Computed values

Compound; Symmetry; Theory; Remark; Energy of mixing from InGaN2 and YGaN2 in the P3m1 structure [meV/atom]
ordered YIn₀.₅Ga₁.₅N₃; P31m; DFT (r2SCAN); doubtful: it includes the strain energy of another functional's geometry; -0.624